DFT results

Calculations on Ba$_{4}$ZnCd$_{3}$O$_{4}$S$_{4}$ (Cm) with BLYP (remark: doubtful: it includes the strain energy of another functional's geometry) yield an energy of mixing from BaCdOS and BaZnOS in the P63mc structure of 0.790 meV/atom.